Calculated properties

Formula  Case  Method  Remark  Bader partial charge on the reacting Hf atom in the transition-state structure [e]  Bader partial charge on the reacting O atom in the transition-state structure [e]  Bader partial charge on the reacting Ga atom in the transition-state structure [e]  Bader partial charge on the reacting Cl atom in the transition-state structure [e]
amorphous HfO₂ with 6.7 OH/nm²  reaction GaCl3 → GaCl2* + Cl* at a full inhibitor layer of aniline (bound by aniline + OH* → C6H6N* + H2O; 4.2 per nm²), less one molecule per cell,, supercell area of 1.19 nm²  r2SCAN+rVV10  one patch of a glass that a learned potential made  2.64  -1.32  1.78  -0.64